When the point defect C_Hf in ordered Hf0.5Zr0.5O2 (P21) (an ordered alloy) is calculated with r²SCAN with HSE06 band edges (remark: a further charge may be stable), the most positive stable charge state is 3 e.
We ran r²SCAN on HSE06 geometries on the point defect Ti_Ga in zinc blende GaAs (charge 0, spin 1/2, about D2d symmetry, nucleus: As with 4 Ga at 2.45 to 2.46 Å, 6.18 Å from the atom with the most spin, mean of 4 alike) and found that its ⁷⁵As NQCC is 2.53 MHz and its ∫(ρ↑ − ρ↓) dV over the atom's Voronoi cell is -0.003 electrons.
We ran HISS on the V_Al-Ca_Al associate in wurtzite AlN (P63mc) (net spin 1 μB at charge -1 and 2 μB at charge -2, in a metastable form at charge -2) (remark: the pair isn't bound at some charges; such barriers missed their lab check, and real ones can be far lower) and found that its electron capture barrier Eb (classical, CCD, initial charge state q = -1) is 0.07 eV, its Marcus electron-capture barrier, q = -1 is 0.06 eV and its Marcus hole-capture barrier, q = -2 is 2.14 eV.
We ran harmonic transition-state theory on r²SCAN+rVV10//rev-vdW-DF2 on the bimolecular surface step between Ir(acac)* and H* on Ir(211) that yields Ir* + Hacac* (Hacac: acetylacetone (enol), acac: acetylacetonate) (remark: the same calculation in rev-vdW-DF2 missed its lab check on barriers; the saddle is only one stage's, and another may be higher; DFT didn't follow the whole path) and found that its log10 of the forward rate constant in site⁻¹ s⁻¹ at 200 °C and unit coverages is -2.5, its log10 of the forward rate constant in site⁻¹ s⁻¹ at 300 °C and unit coverages is 0.3, its log10 of the forward rate constant in site⁻¹ s⁻¹ at 400 °C and unit coverages is 2.2 and its base-10 logarithm of the per-site reverse rate constant in s⁻¹ at 300 °C and unit coverages is 6.4.
We ran r²SCAN + transition-state theory on amorphous indium gallium zinc oxide (In:Ga:Zn = 4:1:1 in atomic ratio) with interstitial hydrogen (remark: a learned potential made the glass; the activation energy is too high, to judge by measurements) and found that its inter-sample standard deviation of the diffusivity activation energy, charge state +1, between 100 and 400 °C is 0.24 eV.
We ran optB88-vdW on rev-vdW-DF2 geometries on an ordered monolayer of the thiol C10H5F17S (R-SH → RS* + ½ H2, R = 1H,1H,2H,2H-perfluorodecyl) on bare Cu(110) (remark: not checked against measurements; without the metal adatoms that real thiolates bind; a thicker slab binds a little more weakly; a small difference, which magnifies errors) and found that its reaction energy per additional molecule as coverage goes from 2.79 to 3.19 nm⁻² (negative if favourable) is -2.5 eV and its reaction energy per additional molecule as coverage goes from 3.19 to 3.72 nm⁻² (negative if favourable) is -2.5 eV.
When the F_i-Be_Ga associate in wurtzite GaN (P63mc) (charge -1, Cs symmetry, local vibrational mode: the 4th highest of 7, in a phonon gap) is calculated with DFT (r2SCAN) (remark: its lab check passed, but had no case like this), the change in harmonic vibrational frequency upon ¹⁵N labeling of one ¹⁴N located 1.81 Å from the Be of the defect is -2.3 1/cm.
When the reaction O-H* + AlMe2Cl → O-AlMe2* + HCl (first ligand exchange) on α-cristobalite SiO2(101) with 4.9 single silanols per nm² (1.63 nm² cell) is calculated with r²SCAN+rVV10 (remark: this method missed its lab check on barriers), the transition-state energy above the adsorbed reactants is 0.65 eV, the ΔETS (vs. separated reactants) is -0.81 eV, the reverse reaction barrier, measured from an intermediate is 0.54 eV and the overall energy barrier including desorption (largest rise from any state to a subsequent one) is 0.68 eV.
When a shorted ferroelectric capacitor with P4mm KNbO3(001) meeting the terminal Rh plane of RhAl(001) at both interfaces (16 cation planes thick, ending in NbO2 below and KO above, CsCl-type RhAl strained to fit the film, abrupt single-domain model, polarized toward the top interface, at the interface that the polarization points toward) is calculated with r²SCAN+rVV10 (remark: not checked against measurements; the electrode is strained by up to 5.6%), the d_int (last cation plane of the film to first plane of the electrode) is 2.50 Å, the intralayer buckling of the electrode's 1st layer is 0.20 Å, the area-normalized Bader charge of the adjacent half-electrode is 0.49 e/nm², the average net Bader charge of the outermost O in the film is -1.13 e and the height of the film's outermost O atom relative to its last cation plane is 0.20 Å.
We ran RPBE//rev-vdW-DF2 on SiHBr2 adsorbed on Mo/Si-terminated tetragonal MoSi2(110) (remark: the same calculation in rev-vdW-DF2 missed its lab check; some starts fell apart, so it may be short-lived) and found that its formation energy relative to HBr(g), SiH4(g) and H2(g) is -2.19 eV.
When the etch reaction BaF2(s) + 2 HCOOH(g) → Ba(HCOO)2(g) + 2 HF(g) of BaF2 in its bulk form (Fm-3m) is calculated with ωB97M-V//r²SCAN+rVV10 (remark: only r2SCAN+rVV10 has a lab check's verdict), the total reaction energy per atom removed is 3.63 eV.
We ran DFT (r2SCAN) on the point defect C_B in h-BN (P63/mmc) (net spin 0 μB at charge +1 and 1 μB at charge 0) (remark: such values missed their lab check) and found that its 0 K emission peak width (FWHM) for capture of a CBM electron by the +1 charge state is 0.47 eV and its luminescence band width at 0 K for capture of a hole by the defect with charge 0 is 0.64 eV.
We ran r²SCAN + transition-state theory on V_O in amorphous In-Ga-Zn-O (In:Ga:Zn = 1:3:2 at. ratio) (168-atom sample no. 1) (remark: a learned potential made the glass; not checked against measurements; corrected for the glass's own relaxation) and found that its log10 D (cm²/s) at 100 °C, EF at the CBM, with trapping in charge state 0 is -20.4, its log10 D (cm²/s) at 200 °C, EF at the CBM, with trapping in charge state 0 is -16.4 and its log10 D (cm²/s) at 300 °C, EF at the CBM, with trapping in charge state 0 is -13.9.
We ran hybrid DFT (HSE06) on the Ti_Mg-B_Mg associate in B1 MgO (in its lowest form at each charge) (remark: not checked against measurements) and found that its relaxation volume for q = +1, EF at the VBM is 6.8 Å³ and its Ω_rel for q = +1 with EF at the conduction-band minimum is 17.1 Å³.
When the reaction Si2H6* → SiH3SiH2* + H* on Co/Si-terminated CoSi(100) precovered with 0.6 iPr-dad per nm² (1.56 nm² cell, iPr-dad: 1,4-diisopropyl-1,4-diazabutadiene) is calculated with harmonic transition-state theory on rev-vdW-DF2 (remark: this method missed its lab check on clean surfaces' barriers; it may split as it lands), the log10(kf/s⁻¹) at 200 °C is 10.4, the log10(kf/s⁻¹) at 300 °C is 10.8 and the log10(kf/s⁻¹) at 400 °C is 11.1.
We ran DFT (r2SCAN) on P trapped at a vacancy of C in TaC (Fm-3m) (P next to 6 Ta) and found that its lowest of the three local vibrational mode energies of P (host atoms fixed) is 55 meV, its intermediate ħω of the three localized P modes in a rigid host lattice is 55 meV and its ħω_max of the three P modes (fixed host) is 55 meV.
When adsorbed NiCl on NiAl(110) (mixed Al/Ni termination, 22.4 Ni/nm² preadsorbed) (0.94 nm² cell) is calculated with rev-vdW-DF2 (remark: this method missed its lab check on clean surfaces; the surface itself rearranges; the layer rearranges into a higher form than its reference, and a lower one may exist; an adsorbed state may be short-lived), the energy of formation from Ni(s), HCl(g) and H2(g) is -1.18 eV and the weakening of adsorption relative to the clean surface (positive if weaker) is -0.70 eV.
We ran DFT (r2SCAN) on an O atom (bonded to 3 In and 1 Zn; 3.52 Å from the defect) at an O vacancy (charge +2; the missing O was bonded to 2 In and 1 Zn; nearest metals Zn at 2.3 Å, In at 2.3 Å, In at 2.8 Å, In at 3.1 Å and In at 3.2 Å) in a-In–Ga–Zn–O with cation ratio In:Ga:Zn = 2:1:3 (remark: not checked against measurements; a learned potential made the glass; without the cell's charged background, about 0.2 eV higher per unit of positive charge; with the core hole its sign may differ) and found that its ΔEB(O 1s, initial state) with respect to the pristine-film O average is 0.63 eV and its change in the atom's initial-state O 1s binding energy on introducing the defect is 0.15 eV.
When the third intermediate in the aqueous cleavage of the Si-O bond of SiF3-OSn(OH)3 (a cluster model of a silicate of Sn) by HF with H3O⁺ (3 further explicit waters, etchant at 1 mol/L, its parts already together, associative path; at this point: adduct) is calculated with B3LYP-D4/C-PCM, the Si(central)–O(leaving) bond length is 1.845 Å.
We ran DFT (r2SCAN) on an O atom (bonded to 3 In and 1 Ga; 2.59 Å from the defect) at an O vacancy with one H 3.6 Å away (charge -1; as H on metal; the missing O was bonded to 2 In and 1 Zn; the metals nearest to the vacant site are Zn at 1.4 Å, Ga at 1.5 Å, In at 2.4 Å, Zn at 2.9 Å and Zn at 3.5 Å) in amorphous InGaZnO4 quenched at 3 K/ps (remark: not checked against measurements; a learned potential made the glass; metals trap two of the electrons, and in HSE06 such forms are almost never as stable as charge +1; without the cell's charged background, about 0.2 eV higher per unit of positive charge; with the core hole its sign may differ) and found that its ΔEB(O 1s, initial state) with respect to the pristine-film O average is 0.07 eV and its change in the atom's initial-state O 1s binding energy on introducing the defect is -0.24 eV.
When the point defect Na_Ga in zinc blende GaSb (F-43m) (charge -2, Na relaxed off the site, like an interstitial beside a vacancy, no free-carrier scattering) is calculated with PBEsol (partly with r²SCAN force constants) + T-matrix and Boltzmann transport (remark: the same calculation in r2SCAN missed its lab check on dopants that give free carriers; the defect's scattering is probably a little low; from a small supercell, whose images affect the defect strongly; the host's gap nearly or wholly closes in this functional), the lattice heat conductivity for 1 × 10¹⁷ defects per cubic centimetre at 300 K is 29.7 W m-1 K-1, the kL (300 K, defect conc. 1e18 cm⁻³) is 27.8 W m-1 K-1, the lattice thermal conductivity (LTC) with 1 × 10^19 defects/cm^3 at T = 300 K is 20.0 W m-1 K-1, the κph (T = 300 K, N_def = 1 × 10²⁰ cm⁻³) is 9.61 W m-1 K-1 and the κL at 300 K with 1 × 10²¹ defects/cm³ is 3.52 W m-1 K-1.
When an O atom (bonded to 3 Al at 1.75 to 1.96 Å; 2.3 Å from the defect's centre; 5.4 Å into the amorphous Al2O3 from the other interface) at an O vacancy (charge +2; 5.2 Å into the amorphous Al2O3 from the interface) in a stack of amorphous Al2O3 on amorphous InGa3Zn2O8 is calculated with HSE06 ΔSCF (remark: atoms' shifts narrowly missed their lab check; one small model of the interface), the O 1s XPS peak shift toward higher binding energy from the average position inside the amorphous Al2O3 before the defect is introduced is 0.92 eV.
We ran DFT (LDA) on perovskite BaZrO3 with 1 Ga for Zr and 1 F for O in 8 formula units (lowest arrangement found, stress-free, space group P1, pseudocubic axes a ≤ b ≤ c) (remark: the same calculation in PBEsol on the r2SCAN+rVV10 structure missed its lab check; its symmetry isn't settled) and found that its optical dielectric constant along the a axis is 4.82, its high-frequency dielectric constant along b is 4.82 and its ε∞ (E ∥ c) is 4.78.
We ran r²SCAN+rVV10 on the reaction Si-O + HCl → Si-Cl + H-O of one molecule with one Si-O bond in amorphous-phase Hf2Si2O5N2 (at one 1.67 Å bond picked as typical, with the attacked Si bonded to 2 O and 2 N, and the leaving O to 2 Si at an angle of 129° to the bond) (remark: this method missed its lab check on reaction energies; a learned potential made the glass; other bonds change too; the search is unsure in glasses with a metal) and found that its reaction energy relative to the gas-phase molecule and the pristine glass (negative = exothermic) is 0.81 eV.